Q: What does PBE give for Li$_{2}$NbSbO$_{6}$ [R$\bar{3}$, no. 148]?
A: The lattice parameter a is 5.195 angstrom and the c lattice constant is 13.85 angstrom.